Computed values

Crystal, Case, Theory, Remark, Migration barrier into a neighboring Ti vacancy [eV]
Sb_Ti substitutional defect in amorphous Ti35Al15N50, average over sites, PBEsol on r2SCAN geometries, not checked against measurements; a learned potential made the glass; some hops don't start from their lowest state; only 2 sites gave a value; sites were chosen for an easy hop of the host's atom, 0.15